DFT results

Calculations on Al silicate Al-O bond cleavage by NH3 (Al(OH)2(H2O)-OSi(OH)3 cluster, water as solvent) (microsolvated by 3 extra waters, 1 mol/L etchant, metal binds the entering ligand first) with LC-ωPBE-D3(BJ)/SMD//B3LYP-D4 (remark: this method missed its lab check; the metal has fewer neighbors than in many solids, so may react far more easily than its film; the metal may hold too few waters; ωB97M-V's barriers on metals are below measured ones; forms with a further bridge, which can be much lower, were left out) yield a ΔG‡ at 25 °C (maximum rise in G from the reactants or any prior minimum) of 55.5 kJ/mol and a common logarithm of the transition-state theory (TST) rate per bond per second in 1 molar etchant at 25 °C of 3.1. With HSE06, we obtain for a C interstitial in monoclinic HfO2 (charge -1, spin 1/2, about C1 symmetry, nucleus: Hf with 7 O at 2.11 to 2.31 Å and 1 C at 2.17 Å, 2.17 Å from the atom with the most spin) (remark: this charge is never the stable one) a spin density integrated over the atom's Voronoi cell of 0.021 electrons, a p-orbital spin population in the atom's PAW sphere of 0.001 electrons and an integrated d spin density inside the atomic PAW sphere of 0.013 electrons. Calculations on an In atom (neighbours O at 2.04, 2.15, 2.22 and 2.35 Å; H at 1.72 Å; nearest metal Ga at 3.29 Å; 1.72 Å from the defect) at interstitial H (charge -1; as H on metal; nearest metals In at 1.7 Å, Zn at 2.7 Å, In at 2.7 Å, Zn at 3.9 Å and Ga at 3.9 Å) in low-density amorphous InGaZnO4 (5.53 g/cm³) with LAK ΔSCF on r2SCAN geometries (remark: not checked against measurements; a learned potential made the glass; usually not the lowest form at this charge; includes a lasting rearrangement of the glass; without the cell's charged background, about 0.2 eV higher per unit of positive charge) yield an In 3d binding energy relative to the average for indium in the defect-free film of 0.02 eV. Calculations on the removal of one surface atom as PtCl4(g) on Cl/Pt(111) with 15.0 Cl atoms nm⁻² adsorbed on the originally clean surface (0.80 nm^2 surface supercell) with RPBE//r2SCAN+rVV10 (remark: not checked against measurements; a rebuilt layer, which a real surface needn't reach; an upper bound) yield an energy required for removal at the least strongly held site found, any ligands being taken from the surface of 0.26 eV. With r2SCAN+rVV10//rev-vdW-DF2, we obtain for a (101)-oriented surface of Al2Cu [I4/mcm] (outer planes as cut: Cu/Al/Al/Cu at depths of 0.0/0.3/1.5/1.9 Å, axes: 6.0 × 6.0 × 4.9 Å) (remark: not checked against measurements) a work function φ of 4.29 eV. With rev-vdW-DF2, we obtain for the reaction Ru(cymene)(chd)* + O* → Ru(cyclo[C(CH(CH2)(CH3))CHCHC(CH3)CHCH])(chd)* + OH* on Ru(10-15) precovered with 5.9 O per nm² (1.69 nm² cell, chd: 1,3-cyclohexadiene, cymene: p-cymene) (remark: this method missed its lab check on clean surfaces' barriers; the layer rearranges into a higher form than its reference, and a lower one may exist; the search may have missed a lower arrangement of the layer; the clean surface's cell may differ in width) a transition-state destabilization relative to the clean surface, both energies referenced to the gas (positive = less stable) of 2.93 eV. With HSE06 ΔSCF on r2SCAN+rVV10 geometries, we obtain for an O atom (bonded to 2 Si of the surface) of reacted H2O2 (split into H2O (with no bond to the surface) and O (on Si)) on Si(100)(2×1) with 0.5 ML NH2 and 0.5 ML H paired on each dimer, with NH2 confined to one side of the row (adsorption density 0.85 nm⁻²) (remark: not checked against measurements; other products may be lower) an O 1s core-level shift (CLS) referenced to the O with H and O as bonded neighbors in isolated gas-phase H2O2 of -5.43 eV. With scalar-relativistic r2SCAN, we obtain for the isolated neutral Li–Ba diatomic system (spin treatment: unrestricted, state: lowest found) a ⟨S²⟩(R = 1.4 Å) of 3.76, a ⟨S²⟩(R = 1.5 Å) of 3.76, a ⟨S²⟩(R = 1.6 Å) of 3.75, a ⟨S²⟩(R = 1.8 Å) of 3.75, a ⟨S²⟩(R = 2 Å) of 3.75 and a ⟨S²⟩(R = 2.2 Å) of 3.75. Calculations on the gas-phase ligand-exchange reaction TiI4 + SiCl4 → TiClI3 + SiCl3I with ωB97X-D3(BJ) yield a first reactant's reacting Ti–I bond length of 2.49 Å, a BO_Mayer(Ti–I) of the reacting bond in reactant 1 of 1.33, a Ti partial charge in the first reactant (Hirshfeld scheme) of 0.17 e, an internuclear distance of the reacting Si–Cl bond in the second reactant of 2.02 Å, a Si-Cl Mayer BO (reacting bond, reactant 2) of 1.25 and a Hirshfeld charge on Si in the second reactant of 0.34 e. With r2SCAN, we obtain for Fe on the Si site in 4H-SiC (substitutional site 2b, coordination number 4 with C ligands, mean bond length at the site 1.89 Å) (remark: this charge state isn't settled) a Bader charge of the Fe atom in charge state +1 of 1.04 e and a Bader charge of the Fe atom in charge state 0 of 0.99 e. Calculations on the band of the wag of CH2 bonded to two C (one mode per cell) at the reacting site after the step O-H* + Si(nPr)(OMe)3 → O-Si(nPr)(OMe)2* + MeOH on amorphous SiO2 with 4.1 OH per nm² (1.5 nm² cell) with r2SCAN+rVV10 (remark: such values missed their lab check in r2SCAN+rVV10; one small patch, and a learned potential made the glass; the product may have lower forms) yield a harmonic vibrational frequency of 1364 cm⁻¹. Calculations on the reaction H2O(g) → O(surface) + H2(g) on Ge(100) slab with O surface coverage of 0.8 atoms per square nanometre, built from the bare p(2×2) surface with buckled dimers (1.28 nm^2 surface supercell) with HSE06//r2SCAN+rVV10 (remark: r2SCAN+rVV10 missed its lab check on metals; a rebuilt layer, which a real surface needn't reach) yield a cumulative average reaction energy up to this coverage, starting from zero of 0.35 eV. With r2SCAN-D4//ωB97X-D3(BJ), we obtain for the gas-phase dissociation InMe2(tBu) → InMe(tBu) + CH3 (remark: not checked against measurements) a bond dissociation energy (BDE) at 0 K of 2.32 eV. With r2SCAN+rVV10, we obtain for AlN(10-10), with one NH2 on each top Al and one H on each top N, after adsorbing 1.1 HCl per nm² (0.93 nm^2 surface supercell) (remark: from a provisional projection) an arithmetic mean of the H-N ICOHP over added H atoms bonded to 1 N of -8.73 eV and a ⟨ICOBI⟩(H–N), added H, CN_N = 1 of 0.78. Calculations on the reactant complex of the gas-phase ligand exchange Ru(EtCp)(dmpd) + Al(CH3)3 → Ru(dmpd)(CH3) + Al(EtCp)(CH3)2 (singlet; dmpd: 2,4-dimethylpentadienyl) with PBE0-D3(BJ)//ωB97X-D3(BJ) (remark: not checked against measurements) yield an enthalpy change from the free reactants at 298 K of -50.3 kJ/mol. With LAK on r2SCAN geometries, we obtain for an O atom (bonded to 3 Ga; 2.67 Å from the defect) at interstitial H (charge -1; as H on metal; nearest metals Ga at 1.6 Å, Ga at 2.0 Å, Ga at 2.4 Å, In at 3.1 Å and Ga at 3.2 Å) in amorphous In-Ga mixed oxide with a molar In-to-Ga ratio of 1:5 (remark: such values missed their lab check; a learned potential made the glass; usually not the lowest form at this charge) an electric quadrupole coupling constant C_Q of the O-17 nucleus of 5.39 MHz. Calculations on interstitial W (W_i) diffusion in ZrHfO4 [Pc] (an ordered alloy, path: the lowest for long-range travel along one line, charge +2) with r2SCAN (remark: not checked against measurements) yield an activation barrier for hopping of 3.01 eV. With rev-vdW-DF2, we obtain for Pd(acac)2 adsorbate on a clean Cu(111) slab (0.67 intact molecules per nm²) (remark: the same calculation in r2SCAN+rVV10 missed its lab check) an E_ads (negative for stable adsorption) of -1.47 eV. Calculations on the reactant complex of the gas-phase ligand exchange WF6 + Al(CH3)2Cl → WClF5 + Al(CH3)2F (singlet) with ωB97X-D3(BJ) yield a distance between the W and F atoms whose bond is broken in the reaction of 1.89 Å, a W-F Mayer bond order (bond broken by the reaction) of 0.82, a distance between the Al and Cl atoms whose bond is broken in the reaction of 2.14 Å, an Al-Cl Mayer bond order (bond broken by the reaction) of 1.06, a d(W–Cl) for the bond formed by the reaction of 4.03 Å and a bond order (Mayer) of the W–Cl bond formed on going from reactants to products of 0.04. With DD-PBE0, we obtain for substitutional Cl on the O site in amorphous Ga-Zn-O (Ga:Zn = 5:1) (O site, first shell in the undefected cell: 2 Ga at 1.90, 1.92 Å + 2 Zn at 2.01, 2.12 Å) (remark: a learned potential made the glass; not checked against measurements; one site in one model) an E_CBM - E(1+/1−) of 0.39 eV. Calculations on Ge on Zr's site in monoclinic ZrO2 [P21/c] (net spin 0 μB at charge 0 and 1 μB at charge -1) with r2SCAN (remark: one charge is never the lowest (negative U); such values missed their lab check) yield a reorganisation energy λ for q = 0, starting at the q = -1 equilibrium geometry of 1.74 eV, a Huang–Rhys factor S for relaxation in charge state 0 from the geometry of charge state -1 of 43, an effective mode energy in charge state 0, one-dimensional 0/-1 configuration coordinate of 37 meV and an effective mode energy in charge state -1, one-dimensional 0/-1 configuration coordinate of 27 meV. Calculations on a free-standing (100) film of 6 cation layers cut from polar orthorhombic (Pca21) HfO2 (polar axis c, 1×2 cell, bare, doped with 2 Gd for Hf and 1 O vacancy per 51 Å² cell, dopants in the middle layers) with r2SCAN on r2SCAN+rVV10 geometries (remark: not checked against measurements; the doped film is only metastable) yield a solution energy E_sol referenced to C-type Gd2O3 and monoclinic HfO2 of 0.771 eV per Gd and an absolute difference in vacuum-level step between the doped and undoped films of 0.44 eV. Calculations on the initial uptake of MoCl5 after the inhibitor (dimethylamino)trimethylsilane (100 Pa; a full layer wherever it stays) on bare TiC(100) versus amorphous SiO2 with 4.1 OH per nm² (precursor at 10 Pa) with transition-state theory on rev-vdW-DF2//r2SCAN+rVV10 (no better than guessing on published processes) (remark: this method missed its lab check on sticking probabilities; first steps on ideal surfaces, not a film's selectivity; one patch of a glass that a learned potential made; the slab has a lower form; this approach missed its lab check on selectivity) yield a log₁₀ of the uptake selectivity ratio, TiC(100) over SiO2, at 250 °C of 17.3. With PBE0-D3(BJ)//ωB97X-D3(BJ), we obtain for the gas-phase ion-pair formation e⁻ + MgCp(SMe) → MgCp⁺ + SMe⁻ + e⁻ (remark: not checked against measurements) a reaction threshold energy from thermochemistry at 0 K of 8.07 eV.